Within PBE, rhombohedral CdPbSeTe [R3m] is found to have a volume of 29.2 Å³ per atom. Within PET-OMat-S (machine-learned potential), orthorhombic ordered InSb₀.₈₇₅As₀.₁₂₅ [Fmm2] is found to have a volume of 35.6 Å³ per atom. Within PET-MAD-S 1.6 (machine-learned potential), Ba3Zr3In2N2 [P-4m2] is found to have a volume of 25.0 Å³ per atom. Within PBE+U, monoclinic Nb₂MnCd₂O₈ [C2/c] is found to have a volume of 13.1 Å³ per atom.